DFT results

NbVI6 (P-31m), neutral Li interstitial, 24-atom cell / r2SCAN+D3(BJ)-ATM (remark: doubtful: the run may have ended in a false, metastable or unconverged electronic or spin state) / net spin moment of the cell 7 μB
Cu2MnZrS4 (Fmm2, No. 42), Cd_Cu center, 1/8 substitution / GGA-PBEsol / net spin moment of the cell 1 μB / largest spin moment on one atom 3.902 μB
ScBi3O6 (P21/c, No. 14), Hf_Bi center (6-fold site), 1/12 substitution / r²SCAN / net spin moment of the cell 1 μB / largest spin moment on one atom 0.225 μB
Cs3Au2I (P4/mmm, No. 123), V_Au^× center, cell size N_atoms = 24 / DD-RSH-CAM (remark: doubtful) / net spin moment of the cell 0.250 μB / largest spin moment on one atom 0.003 μB
ZnMn2SnO6 (R3, No. 146), Mn_Sn^× center, cell size N_atoms = 40 / EV93 / net spin moment of the cell 34.98 μB / largest spin moment on one atom 4.286 μB
palmierite-type strontium orthovanadate, Al_V center, Al doping level: 25% / PBEsol+U / net spin moment of the cell 2.002 μB
FeZrF6 (Fm-3m), neutral Zr vacancy, 32-atom cell / r²SCAN (remark: doubtful: the smearing may have much effect on the result) / net spin moment of the cell 19.44 μB / largest spin moment on one atom 4.089 μB
Rb6Ag3Cr3Se2Cl16 (P1), close pair / r2SCAN+rVV10 / net spin moment of the cell 9 μB / largest spin moment on one atom 2.892 μB / interaction energy of the pair (negative for attraction) -1.300 eV
Ba2F2BrI (P4mm, No. 99), V_F^× center, cell size N_atoms = 24 / GGA-PBEsol / net spin moment of the cell 1 μB / largest spin moment on one atom 0.041 μB
Al2S2ClBr (Cm), neutral Br vacancy, 36-atom cell / rVV10 / net spin moment of the cell 1 μB / largest spin moment on one atom 0.281 μB
pyrochlore calcium pyroniobate, Ba_Nb center, 1/8 substitution / MS0 / net spin moment of the cell 3 μB / largest spin moment on one atom 0.477 μB
barium titanium oxide (C2221, No. 20), Rb_Ba center (site 2 of 2), 1/6 substitution / TASK / net spin moment of the cell 1 μB / largest spin moment on one atom 0.464 μB